DFT results

Compound	Space group	Case	Theory	Remark	Result
CH2C(CH)C(CH2)O* → CH2C(C)C(CH2)O* + H* on Ru(10-11)	-	-	rev-vdW-DF2	not checked against measurements	ΔE_rxn (species adsorbed separately) -0.48 eV
InGaZnO4	P2/m	Mn on Ga's site, Ga and Zn ordered in rows, charge +2, spin 1, about Cs symmetry, nucleus: Zn with 4 O at 1.95 to 2.12 Å, 3.38 Å from the atom with the most spin, mean of 2 alike	DD-PBE0 on HSE06 geometries	the isotropic part lacks core polarization	isotropic hyperfine coupling constant of ⁶⁷Zn 2.68 MHz; ⁶⁷Zn dipolar hyperfine coupling T (A∥ = a_iso + 2T) -0.24 MHz
gaseous Ru(CO)3(N2)⁻	-	doublet, anion of: tricarbonyl(dinitrogen)ruthenium	ωB97X-D3(BJ)	-	highest Hirshfeld spin population among the CO ligands 0.21; Hirshfeld spin population on the dinitrogen ligand 0.23
anatase (titanium dioxide)	-	interstitial K atom, at the chemical-potential limit giving the lowest formation energy, Δμ(K) = -1.66 eV (elemental reference)	r2SCAN with HSE06 band edges + a hydrogenic model with r2SCAN's band mass	a lower state may be missing; not checked against measurements	formation energy at the VBM for charge state 0 4.72 eV
monoclinic hafnium oxide	P2_1/c, monoclinic	Pd atom occupying a Hf lattice site, total magnetic moment 0 μB for q = 0 and 1 μB for q = -1	HSE	such barriers missed their lab check, and real ones can be far lower	activation barrier for capture of an electron at charge 0, Marcus model 0.97 eV
otherwise clean Si(001)-2×1	-	reaction Cl* + H* → HCl(g) (recombinative desorption) at neighbouring atoms of two dimers in one row (Si-Cl and Si-H), 2.36 nm² cell	RPBE//r2SCAN+rVV10	r2SCAN+rVV10 missed its lab check on barriers; no saddle was found	activation energy E_a 2.03 eV
atomic N adsorbed on Si-terminated CoSi2(111) precovered with 5.4 SiCl per nm²	-	1.12 nm² cell	RPBE//rev-vdW-DF2	the same calculation in rev-vdW-DF2 missed its lab check on clean surfaces	E_f (vs. NH3(g), H2(g)) 2.02 eV
gas-phase reaction SiH3OH → SiHOH + H2	-	-	optB88-vdW//PBE0-D3(BJ)	not checked against measurements	Δ_rH(298 K) 168.7 kJ mol⁻¹